Calculated properties

Q: What does PBEsol give for the (010) face of monoclinic CoMnS3 in P21/m, #11 (6.5-Å-thick slab) (remark: doubtful)?
A: The total magnetic moment per atom is 0.0 μB per atom.

Task: estimate the LDA result for the (110) face of cubic Co2MgNb in Fm-3m, #225 (10.6-Å-thick slab).
Answer: total magnetic moment per atom 0.0 μB per atom

Task: estimate the PBEsol result for the (110) face of tetragonal Fe5Pd2Pt3 in P4/mmm, #123 (7.6-Å-thick slab).
Answer: total magnetic moment per atom 1.7 μB per atom

Task: estimate the optPBE-vdW result for a (100) film of Fe10Si (thickness of about 10 Å, with substitution of the outermost Fe by Ni).
Answer: total magnetic moment per atom 2.0 μB per atom

Q: What does r2SCAN give for tetragonal Au4Ti3 in I4/mmm, #139?
A: The total magnetic moment per atom is 0.1 μB per atom.

Task: estimate the r2SCAN result for the (100) face of triclinic Cr5NiS8 in P-1, #2 (10.1-Å-thick slab) (remark: not the ground state).
Answer: total magnetic moment per atom 1.3 μB per atom

Q: What does HSE12s give for rhombohedral CoPd in R-3m, #166 (remark: doubtful: the cells may be in different spin or electronic states, so their differences needn't come from the stated change)?
A: The total magnetic moment per atom is 1.3 μB per atom.
In experiments on CoPd (phase not stated), the saturation moment per atom is 1.16 μB.

Task: estimate the r2SCAN result for orthorhombic Au2Cu2Ni5 in Immm, #71.
Answer: total magnetic moment per atom 0.3 μB per atom

Task: estimate the HSE06 result for monoclinic BaCu2O14Si4Sr3 in Cm, #8.
Answer: total magnetic moment per atom 0.1 μB per atom

Q: What does r2SCAN give for the (100) surface of NaMn3O6 in C2/m (9.4 Å film)?
A: The total magnetic moment per atom is 1.0 μB per atom.

Q: What does PBEsol give for the (100) surface of KEuPdO3 in C2/m (12.6 Å film)?
A: The total magnetic moment per atom is 1.0 μB per atom.

Q: What does r²SCAN+rVV10 give for orthorhombic CoLaPt3Rh in Imma, #74 (remark: not the ground state)?
A: The total magnetic moment per atom is 0.5 μB per atom.

Q: What does SOGGA give for the (100) face of monoclinic O8SrV3 in C2/m, #12 (8.6-Å-thick slab)?
A: The total magnetic moment per atom is 0.1 μB per atom.

Task: estimate the r2SCAN result for orthorhombic Al6Co5Pt in Cmmm, #65.
Answer: total magnetic moment per atom 0.2 μB per atom

Q: What does HSE06 give for the (10-10) surface of Co5Pd in P-3m1 (13.1 Å film) (remark: doubtful: the cells may be in different spin or electronic states, so their differences needn't come from the stated change)?
A: The total magnetic moment per atom is 1.7 μB per atom.

Task: estimate the PBEsol result for the (110) surface of Fe2CoPtB2 in Fmm2 (7.4 Å film).
Answer: total magnetic moment per atom 0.9 μB per atom

Task: estimate the r2SCAN result for a sheet of monoclinic MoSe6VW in Cm, #8 (1-layer).
Answer: total magnetic moment per atom 0.1 μB per atom

Q: What does HSE06 give for Co2CrGe Heusler alloy?
A: The total magnetic moment per atom is 1.0 μB per atom.

Q: What does PBEsol+SOC give for a (110) film of Cu2GdIn (thickness of about 9 Å, with substitution of the outermost Gd by Hf)?
A: The total magnetic moment per atom is 0.9 μB per atom.

Task: estimate the PBEsol result for the (11-20) surface of TlCdCrCl6 in P312 (6.5 Å film).
Answer: total magnetic moment per atom 0.3 μB per atom

Task: estimate the r²SCAN+rVV10 result for the (110) face of tetragonal Co5Ga4Mn in P4/mmm, #123 (8.0-Å-thick slab) (remark: doubtful).
Answer: total magnetic moment per atom 0.7 μB per atom

Q: What does HISS give for Co2PdCu3Sn2 in Fmmm (remark: doubtful)?
A: The total magnetic moment per atom is 0.4 μB per atom.

Q: What does r2SCAN give for the (10-11) face of Fe6Nb7 mu phase (12.6-Å-thick slab)?
A: The total magnetic moment per atom is 1.1 μB per atom.

Q: What does r2SCAN give for the (110) face of cubic CrIrTi2 in Fm-3m, #225 (4.3-Å-thick slab)?
A: The total magnetic moment per atom is 0.9 μB per atom.

Q: What does HSE06 give for the (001) surface of Ni2PtF8 in C2/m (8.3 Å film) (remark: not the ground state)?
A: The total magnetic moment per atom is 0.4 μB per atom.

Q: What does PBEsol give for orthorhombic Al2Co3Ti in Cmmm, #65?
A: The total magnetic moment per atom is 0.1 μB per atom.

Task: estimate the r2SCAN result for the (001) surface of CsVSe2 in C2/c (8.0 Å film).
Answer: total magnetic moment per atom 0.5 μB per atom

Task: estimate the PBEsol result for the (101) surface of VCr4Al in P4/mmm (5.5 Å film).
Answer: total magnetic moment per atom 0.0 μB per atom

Task: estimate the PBEsol result for the (010) face of orthorhombic Fe2MnNi3 in Amm2, #38 (5.2-Å-thick slab).
Answer: total magnetic moment per atom 1.9 μB per atom

Task: estimate the PBEsol result for the (11-20) face of rhombohedral CoCu2Ni in R-3m, #166 (6.2-Å-thick slab).
Answer: total magnetic moment per atom 0.5 μB per atom

Q: What does HSE06 give for the (11-20) face of trigonal Cu3Ni2Pt in P3m1, #156 (5.2-Å-thick slab)?
A: The total magnetic moment per atom is 0.4 μB per atom.

Task: estimate the HSE12s result for monoclinic Ca2GdLi4Pb4Y in C2/m, #12.
Answer: total magnetic moment per atom 0.6 μB per atom